{"compound": "In₄IrBa", "space_group": "Pmma", "method": "r2SCAN", "volumetric mass density [g/cc]": 8.51, "energy relative to competing phases [meV per atom]": 2, "atomisation energy per atom [eV atom⁻¹]": 3.61, "DOS(E_F) [per eV per atom]": 0.29}